Calculated properties

AgSbTe (Pnma) was studied in HSE06 with spin-orbit coupling, where its inversion energy by HSE06 (negative if inverted) equals -0.12 eV.